Calculated properties

amorphous In2O3, O atom (neighbours In at 2.05 Å (which has 6 O), In at 2.14 Å (6 O), In at 2.24 Å (7 O), In at 2.57 Å (6 O)), defect-free, quenched sample 6, 1 eV broadening, energy scale calibrated to ZnO's measured peak by LAK with a full core hole on r2SCAN geometries (remark: such values missed their lab check; a learned potential made the glass) → oxygen K-edge XAS onset (0.25 Mb cross-section threshold) 531.51 eV, centroid energy of the O K-edge absorption spectrum between 528 and 548 eV 538.11 eV, location of the 1st of 2 maxima in the O K-edge absorption cross-section 533.4 eV, O K-edge NEXAFS peak energy (2nd peak out of 2) 537.8 eV
amorphous In-Ga oxide (In:Ga = 1:2), O atom (neighbours Ga at 1.80 Å (which has 4 O), Ga at 1.86 Å (5 O), In at 2.33 Å (6 O); 2.6 Å from the defect) at an O vacancy (charge 0; the missing O was bonded to 3 Ga; nearest metals Ga at 1.6 Å, Ga at 2.0 Å, Ga at 2.1 Å, In at 3.3 Å and Ga at 3.4 Å), 1 eV broadening, energy scale calibrated to ZnO's measured peak by r2SCAN with a full core hole (remark: such values missed their lab check; a learned potential made the glass; includes a lasting rearrangement of the glass) → oxygen K-edge XAS onset (0.25 Mb cross-section threshold) 531.91 eV, centroid energy of the O K-edge absorption spectrum between 528 and 548 eV 538.61 eV, location of the 1st of 2 maxima in the O K-edge absorption cross-section 534.3 eV, O K-edge NEXAFS peak energy (2nd peak out of 2) 538.2 eV
amorphous multicomponent oxide with In, Ga and Zn cations in a mole ratio of 4:2:3, O atom (neighbours Ga at 1.97 Å (which has 5 O), Zn at 2.06 Å (5 O), In at 2.17 Å (6 O), In at 2.20 Å (5 O)), melt-quench model no. 6, without defects, 1 eV smearing, energy calibration from the experimental ZnO peak position by LAK with a full core hole on r2SCAN geometries (remark: such values missed their lab check; a learned potential made the glass) → oxygen K-edge XAS onset (0.25 Mb cross-section threshold) 531.84 eV, centroid energy of the O K-edge absorption spectrum between 528 and 548 eV 538.80 eV, location of the 1st of 3 maxima in the O K-edge absorption cross-section 534.1 eV, O K-edge NEXAFS peak energy (2nd peak out of 3) 538.2 eV, oxygen K-edge NEXAFS peak position (3rd peak out of 3) 540.8 eV
low-density non-crystalline InGaZnO4 (mass density 5.53 g/cm³), O atom (neighbours In at 2.15 Å (which has 5 O), In at 2.21 Å (5 O), In at 2.28 Å (5 O), In at 2.28 Å (5 O)), melt-quench model no. 8, without defects, 1 eV smearing, energy calibration from the experimental ZnO peak position by r2SCAN with a full core hole (remark: such values missed their lab check; a learned potential made the glass) → oxygen K-edge XAS onset (0.25 Mb cross-section threshold) 531.32 eV, centroid energy of the O K-edge absorption spectrum between 528 and 548 eV 538.27 eV, location of the 1st of 3 maxima in the O K-edge absorption cross-section 533.0 eV, O K-edge NEXAFS peak energy (2nd peak out of 3) 536.6 eV, oxygen K-edge NEXAFS peak position (3rd peak out of 3) 543.0 eV
amorphous multicomponent oxide with In, Ga and Zn cations in a mole ratio of 5:1:6, O atom (neighbours Zn at 1.94 Å (which has 4 O), Zn at 2.08 Å (5 O), In at 2.12 Å (6 O)), melt-quench model no. 7, without defects, 1 eV smearing, energy calibration from the experimental ZnO peak position by r2SCAN with a full core hole (remark: such values missed their lab check; a learned potential made the glass) → oxygen K-edge XAS onset (0.25 Mb cross-section threshold) 531.56 eV, centroid energy of the O K-edge absorption spectrum between 528 and 548 eV 538.27 eV, location of the 1st of 4 maxima in the O K-edge absorption cross-section 533.6 eV, O K-edge NEXAFS peak energy (2nd peak out of 4) 537.4 eV, oxygen K-edge NEXAFS peak position (3rd peak out of 4) 539.7 eV, energy of the 4th of 4 peaks in the oxygen K-edge X-ray absorption spectrum 546.8 eV
amorphous Ga-Zn oxide (Ga:Zn = 2:1), O atom (neighbours Ga at 1.81 Å (which has 4 O), Ga at 1.85 Å (4 O), Zn at 1.93 Å (4 O)), defect-free, quenched sample 1, 1 eV broadening, energy scale calibrated to ZnO's measured peak by LAK with a full core hole on r2SCAN geometries (remark: such values missed their lab check; a learned potential made the glass) → oxygen K-edge XAS onset (0.25 Mb cross-section threshold) 533.14 eV, centroid energy of the O K-edge absorption spectrum between 528 and 548 eV 538.95 eV, location of the 1st of 3 maxima in the O K-edge absorption cross-section 536.6 eV, O K-edge NEXAFS peak energy (2nd peak out of 3) 541.9 eV, oxygen K-edge NEXAFS peak position (3rd peak out of 3) 546.0 eV
amorphous In-Ga-Zn oxide (In:Ga:Zn = 2:1:3), mean spectrum of 8 random O atoms, defect-free, quenched sample 2, 1 eV broadening, energy scale calibrated to ZnO's measured peak by LAK with a full core hole on r2SCAN geometries (remark: such values missed their lab check; a learned potential made the glass) → oxygen K-edge XAS onset (0.25 Mb cross-section threshold) 531.92 eV, centroid energy of the O K-edge absorption spectrum between 528 and 548 eV 538.38 eV, O K-edge XAS peak position (only peak) 534.7 eV
amorphous In-Ga-Zn oxide (In:Ga:Zn = 1:3:6), O atom (of a hydroxyl; neighbours Ga at 1.93 Å (which has 4 O), Ga at 1.98 Å (4 O); H at 0.975 Å; 0.98 Å from the defect) at interstitial H (charge +1; as a hydroxyl; nearest metals Ga at 2.4 Å, Ga at 2.5 Å, Zn at 2.8 Å, In at 3.4 Å and Zn at 3.5 Å), 1 eV broadening, energy scale calibrated to ZnO's measured peak by r2SCAN with a full core hole (remark: such values missed their lab check; a learned potential made the glass) → oxygen K-edge XAS onset (0.25 Mb cross-section threshold) 534.21 eV, centroid energy of the O K-edge absorption spectrum between 528 and 548 eV 539.39 eV, location of the 1st of 2 maxima in the O K-edge absorption cross-section 536.8 eV, O K-edge NEXAFS peak energy (2nd peak out of 2) 544.0 eV
amorphous ternary oxide containing indium and gallium in a mole ratio of 2 to 1, O atom (neighbours Ga at 1.87 Å (which has 5 O), In at 2.19 Å (5 O), In at 2.19 Å (6 O)), melt-quench model no. 3, without defects, 1 eV smearing, energy calibration from the experimental ZnO peak position by r2SCAN with half a core hole (remark: such values missed their lab check; a learned potential made the glass) → oxygen K-edge XAS onset (0.25 Mb cross-section threshold) 531.50 eV, centroid energy of the O K-edge absorption spectrum between 528 and 548 eV 538.46 eV, location of the 1st of 3 maxima in the O K-edge absorption cross-section 533.3 eV, O K-edge NEXAFS peak energy (2nd peak out of 3) 535.8 eV, oxygen K-edge NEXAFS peak position (3rd peak out of 3) 537.5 eV
amorphous multicomponent oxide with In, Ga and Zn cations in a mole ratio of 2:3:1, O atom (neighbours Ga at 1.92 Å (which has 5 O), In at 2.13 Å (6 O), In at 2.19 Å (6 O), Zn at 2.36 Å (5 O)), defect-free, quenched sample 5, rearranged to a lower-energy structure, broadened by 1 eV, energy axis aligned to the experimental ZnO peak by r2SCAN with half a core hole (remark: such values missed their lab check; a learned potential made the glass) → oxygen K-edge XAS onset (0.25 Mb cross-section threshold) 531.54 eV, centroid energy of the O K-edge absorption spectrum between 528 and 548 eV 538.65 eV, location of the 1st of 4 maxima in the O K-edge absorption cross-section 533.9 eV, O K-edge NEXAFS peak energy (2nd peak out of 4) 538.1 eV, oxygen K-edge NEXAFS peak position (3rd peak out of 4) 541.3 eV, energy of the 4th of 4 peaks in the oxygen K-edge X-ray absorption spectrum 545.5 eV
amorphous ternary oxide containing gallium and zinc in a mole ratio of 5 to 1, O atom (neighbours Ga at 1.81 Å (which has 4 O), Ga at 1.83 Å (4 O), Ga at 2.23 Å (5 O)), melt-quench model no. 6, without defects, 1 eV smearing, energy calibration from the experimental ZnO peak position by LAK with a full core hole on r2SCAN geometries (remark: such values missed their lab check; a learned potential made the glass) → oxygen K-edge XAS onset (0.25 Mb cross-section threshold) 532.15 eV, centroid energy of the O K-edge absorption spectrum between 528 and 548 eV 538.53 eV, location of the 1st of 3 maxima in the O K-edge absorption cross-section 534.2 eV, O K-edge NEXAFS peak energy (2nd peak out of 3) 536.3 eV, oxygen K-edge NEXAFS peak position (3rd peak out of 3) 541.1 eV
amorphous In-Zn oxide (In:Zn = 2:1), O atom (neighbours In at 2.04 Å (which has 5 O), In at 2.09 Å (6 O), In at 2.12 Å (5 O)), defect-free, quenched sample 3, rearranged to a lower form, 1 eV broadening, energy scale calibrated to ZnO's measured peak by r2SCAN with half a core hole (remark: such values missed their lab check; a learned potential made the glass) → oxygen K-edge XAS onset (0.25 Mb cross-section threshold) 531.11 eV, centroid energy of the O K-edge absorption spectrum between 528 and 548 eV 538.45 eV, location of the 1st of 3 maxima in the O K-edge absorption cross-section 534.1 eV, O K-edge NEXAFS peak energy (2nd peak out of 3) 538.9 eV, oxygen K-edge NEXAFS peak position (3rd peak out of 3) 541.5 eV
amorphous multicomponent oxide with In, Ga and Zn cations in a mole ratio of 2:1:2, O atom (neighbours Ga at 1.91 Å (which has 5 O), Zn at 1.93 Å (4 O), Zn at 1.97 Å (5 O)), melt-quench model no. 6, without defects, 1 eV smearing, energy calibration from the experimental ZnO peak position by r2SCAN with half a core hole (remark: such values missed their lab check; a learned potential made the glass) → oxygen K-edge XAS onset (0.25 Mb cross-section threshold) 531.56 eV, centroid energy of the O K-edge absorption spectrum between 528 and 548 eV 538.73 eV, location of the 1st of 2 maxima in the O K-edge absorption cross-section 534.9 eV, O K-edge NEXAFS peak energy (2nd peak out of 2) 543.4 eV
amorphous Ga-Zn oxide (Ga:Zn = 1:1), O atom (neighbours Ga at 1.85 Å (which has 4 O), Ga at 1.86 Å (5 O), Zn at 2.00 Å (4 O); 1.65 Å from the defect) at an O vacancy (charge +2; the missing O was bonded to 2 Ga and 1 Zn; nearest metals Zn at 1.8 Å, Ga at 2.0 Å, Ga at 2.4 Å, Ga at 3.0 Å and Zn at 3.2 Å), 1 eV broadening, energy scale calibrated to ZnO's measured peak by LAK with a full core hole on r2SCAN geometries (remark: such values missed their lab check; a learned potential made the glass) → oxygen K-edge XAS onset (0.25 Mb cross-section threshold) 532.35 eV, centroid energy of the O K-edge absorption spectrum between 528 and 548 eV 538.75 eV, location of the 1st of 2 maxima in the O K-edge absorption cross-section 533.6 eV, O K-edge NEXAFS peak energy (2nd peak out of 2) 540.1 eV
amorphous In-Ga oxide (In:Ga = 3:1), O atom (of a hydroxyl; neighbours In at 2.25 Å (which has 6 O), In at 2.25 Å (6 O), In at 2.63 Å (6 O); H at 0.972 Å; 0.97 Å from the defect) at interstitial H (charge +1; as a hydroxyl; nearest metals Ga at 2.5 Å, In at 2.5 Å, In at 2.6 Å, In at 2.6 Å and In at 3.1 Å), 1 eV broadening, energy scale calibrated to ZnO's measured peak by r2SCAN with a full core hole (remark: such values missed their lab check; a learned potential made the glass) → oxygen K-edge XAS onset (0.25 Mb cross-section threshold) 533.52 eV, centroid energy of the O K-edge absorption spectrum between 528 and 548 eV 538.85 eV, location of the 1st of 2 maxima in the O K-edge absorption cross-section 535.5 eV, O K-edge NEXAFS peak energy (2nd peak out of 2) 538.0 eV